Within GGA-PBEsol, ordered In<sub>0.75</sub>Ga<sub>0.25</sub>Sb in Amm2, no. 38 is found to have a bulk modulus K of 44 GPa. ordered Ge<sub>0.25</sub>Si<sub>0.75</sub>O<sub>2</sub> in C2, no. 5 (-1.2% uniaxial deformation along [010]) was studied in GGA-PBEsol, where its volume equals 15 A^3/atom. Ca2LaTaO6 in I4/m was studied in GGA-PBE, where its volume equals 15 A^3/atom. Within r2SCAN meta-GGA, Ba<sub>3</sub>Ti<sub>2</sub>SnO<sub>9</sub> in Cmmm, no. 65 (+1.2% uniaxial deformation along [100]) is found to have a m<sub>e</sub>* of 2.13 mₑ.